GaAl₅N₆ (space group Cm), point defect V_{Al}[0] (site 4 of 5), 36 atoms per supercell, pure elements as reference; PET-OMat-S (machine-learned potential); formation energy 9.40 eV
gamma-magnesium dihydride (space group Pbcn), point defect V_{H}[0], H-rich case, periodic cell with 24 atoms; PBE; formation energy 1.30 eV
ordered W₀.₇₅Mo₀.₂₅Se₂ (space group P6̄m2), point defect Mo_{Se}[0] (site 2 of 4), 36 atoms per supercell, pure elements as reference; rev-vdW-DF2; formation energy 4.85 eV
ordered In₀.₇₅Al₀.₂₅P (space group P4̄m2), point defect Oᵢ[0], 32 atoms per supercell, pure elements as reference; r2SCAN (remark: doubtful: it includes the strain energy of another functional's geometry); formation energy -2.24 eV
Ge₂Si (space group P3m1), point defect V_{Ge}[0] (next to 1 Ge and 3 Si), Ge-rich case, periodic cell with 24 atoms; MACE-MPA-0 (machine-learned potential); formation energy 1.96 eV
tungsten mononitride (space group P6₃/mmc), point defect V_{N}[0], N-rich case, periodic cell with 32 atoms; PET-OMAD-S (machine-learned potential); formation energy 1.12 eV
zirconium(III) bromide (space group P6₃/mcm), point defect V_{Br}[0], Zr-rich case, periodic cell with 24 atoms; r2SCAN (remark: doubtful: it includes the strain energy of another functional's geometry); formation energy 1.57 eV
ordered GaTe₀.₅Se₀.₅ (space group Cm), point defect V_{Te}[0] (site 1 of 3), 36 atoms per supercell, pure elements as reference; SevenNet-0 (machine-learned potential) (remark: doubtful: it includes the strain energy of another functional's geometry); formation energy 1.38 eV
Sr₂CuAsO₆ (space group Fm3̄m), point defect Oᵢ[0], 40 atoms per supercell, pure elements as reference; SevenNet-0 (machine-learned potential); formation energy 3.36 eV
HfSnGe₂O₈ (space group C222), point defect Sn_{Ge}[0], 36 atoms per supercell, pure elements as reference; PET-OMat-S (machine-learned potential); formation energy -0.15 eV
Ge₆Si (space group C2/m), point defect V_{Si}[0], Si-rich case, periodic cell with 56 atoms; PW91 (remark: doubtful: it includes the strain energy of another functional's geometry); formation energy 1.67 eV
Y2Sc3N5 (space group C2/m), neutral N vacancy (next to 3 Sc and 3 Y), 30-atom cell, from the pure elements; PBEsol; formation energy 3.41 eV
rock-salt RbBr (space group Fm-3m), neutral Br vacancy, 32-atom cell, Br-rich; PBE (remark: doubtful: it includes the strain energy of another functional's geometry); formation energy 5.05 eV
Pb₅HfTi₄O₁₅ (space group Cm), point defect Ti_{Pb}[0] (site 2 of 5), 25 atoms per supercell, pure elements as reference; PBEsol; formation energy -1.38 eV
maldonite (Au₂Bi), point defect V_{Au}[0], Bi-rich case, periodic cell with 24 atoms; rSCAN (remark: doubtful: it includes the strain energy of another functional's geometry); formation energy 0.68 eV
Mg₂GeSiO₆ (space group R3), point defect Ge_{Mg}[0] (site 1 of 2), 40 atoms per supercell, pure elements as reference; MS2 (remark: doubtful: it includes the strain energy of another functional's geometry); formation energy 5.36 eV
Li₃PS₂Se₂ (space group P4̄2₁m), point defect Li_{Se}[0], 32 atoms per supercell, pure elements as reference; r2SCAN (remark: doubtful: it includes the strain energy of another functional's geometry); formation energy 1.12 eV
WTi₃C₄ (space group R3̄m), point defect Cᵢ[0], 32 atoms per supercell, pure elements as reference; PBE; formation energy 4.60 eV
TaWMoN₃ (space group P3m1), point defect Mo_{W}[0], 24 atoms per supercell, pure elements as reference; revTPSS (remark: doubtful: it includes the strain energy of another functional's geometry); formation energy -0.51 eV
rhombohedral tetraaluminium tricarbide, point defect V_{C}[0] (5-fold site), C-rich case, periodic cell with 28 atoms; revPBE+D3(BJ) (remark: doubtful: it includes the strain energy of another functional's geometry); formation energy 3.18 eV
CoPdTe₄ (space group P2/m), point defect V_{Co}[0], 24 atoms per supercell, pure elements as reference; r2SCAN (remark: doubtful: it includes the strain energy of another functional's geometry); formation energy 1.06 eV
WAl5 (space group P6322), neutral W vacancy, 48-atom cell, W-rich; MACE-MPA-0 (machine-learned potential); formation energy 2.38 eV
MoCrTe₄ (space group P6̄m2), point defect V_{Te}[0] (next to 3 Cr), 24 atoms per supercell, pure elements as reference; rev-vdW-DF2; formation energy 0.56 eV
Na2H6SeSO10 (space group P1), neutral Na vacancy (site 1 of 2), 40-atom cell, from the pure elements; PBEsol; formation energy 5.79 eV
ordered Ge₀.₇₅Si₀.₂₅ (space group P3m1), point defect V_{Ge}[0] (site 5 of 6), Ge-rich case, periodic cell with 32 atoms; r2SCAN (remark: doubtful: it includes the strain energy of another functional's geometry); formation energy 2.89 eV
Ga₄AlPAs₄ (space group Cm), point defect P_{As}[0] (site 1 of 4), 30 atoms per supercell, pure elements as reference; PBEsol+D3(BJ) (remark: doubtful: it includes the strain energy of another functional's geometry); formation energy -0.23 eV
ordered In₀.₅Ga₀.₅As (space group P3m1), point defect V_{As}[0] (next to 1 Ga and 3 In), 36 atoms per supercell, pure elements as reference; PBEsol; formation energy 1.72 eV
TeSe (space group P2), neutral Cu interstitial, 24-atom cell, Se-rich; r2SCAN+D4 (remark: doubtful: it includes the strain energy of another functional's geometry); formation energy 0.71 eV
zinc aluminum selenide (space group I4̄), point defect V_{Al}[0] (site 1 of 2), 35 atoms per supercell, pure elements as reference; PET-OMat-S (machine-learned potential); formation energy 3.89 eV
HfNi₂Si₂ (space group I4/mmm), point defect V_{Hf}[0], 25 atoms per supercell, pure elements as reference; PET-OMat-S (machine-learned potential); formation energy 3.74 eV
ordered Al₀.₈Ga₀.₂N (space group R3m), point defect V_{Al}[0] (site 2 of 4), 40 atoms per supercell, pure elements as reference; MACE-MPA-0 (machine-learned potential); formation energy 8.77 eV
bcc elemental iron, point defect Hᵢ[0], 32 atoms per supercell, pure elements as reference; MACE-MPA-0 (machine-learned potential); formation energy 0.40 eV